Calculated properties

CaZnGa2 (Cmcm, No. 63) by r²SCAN+rVV10 => DOS within ~0.2 eV of EF 0.326 states/eV per atom
InGa3As4 (Pm, No. 6) by CHGNet 0.3.0+D3(BJ) (machine-learned potential) => V/N 24 A^3/atom
PdNiSn (P4/nmm, No. 129) by BEEF-vdW => calculated bandgap energy 0.0 eV
In3AlSe6 (R3, No. 146), (0001) biaxial strain, ε = -0.75% by r2SCAN meta-GGA => V/N 24 A^3/atom
PtNi5 (P-6m2), +1.5% biaxial strain in the (0001) plane by HSE06 hybrid DFT (remark: doubtful; without LO-TO splitting) => highest Γ-point phonon frequency 267 1/cm
In3GaSe2S2 (R3m, No. 160), under an applied pressure of 6 GPa by PET-OMat-S+D3(BJ) (machine-learned potential) (remark: without LO-TO splitting) => highest Γ-point phonon frequency 317 1/cm
Li3ClI2 (Imm2, No. 44), (001) biaxial strain, ε = +1.5% by r2SCAN meta-GGA => unit cell dimension a 4.405 Å, unit cell dimension b 13.27 Å, unit cell dimension c 5.849 Å, density 3.013 g/cm^3, average nearest-neighbor distance 2.521 Å, minimum first-shell distance around Li 2.380 Å
Ca3LaFe4C4 (I4mm, No. 107) by PBEsol+DMFT => maximum dynamically screened moment of a d shell in the paramagnetic state 0.211 μ_B, largest instantaneous d-electron local moment 1.695 μ_B, mass enhancement m*/m 1.183
ZnMoSe4 (P2/c) by OFR2 => E_f -0.3 eV/atom
Mg2HgZnTe2Se2 (Pmm2) by DFT-LDA (remark: doubtful) => relative permittivity εr (electronic contribution, averaged over directions) 7.767, isotropically averaged refractive index n(λ → ∞) 2.787
Mo2IrRh (Cmmm, No. 65) by r2SCAN meta-GGA => V/N 15 A^3/atom
BaCdCu2P2 (P-3m1, No. 164), in the unit cell of BaMgCu2P2 by PET-OMat-S (machine-learned potential) (remark: without LO-TO splitting) => highest Γ-point phonon frequency 241 1/cm
Hf6PtAl2 (P-62m, No. 189), (11-20) biaxial strain, ε = -1% by DFT (PBEsol) => lowest zone-center optical phonon frequency (negative if imaginary) 81.02 1/cm
CaSn4Se3S2 (Cm, No. 8) by HSE06 hybrid DFT => calculated bandgap energy 0.7 eV
SnHfS4 (R3m, No. 160) by optB88-vdW (remark: doubtful: the gap is so narrow that the bands may be inverted) => CBM effective mass 0.91 m_e
Tl2TiBr6 (C2/m, No. 12), in the unit cell of Tl2ZrBr6 by HSE06 hybrid DFT => calculated Eg (direct) 2.653 eV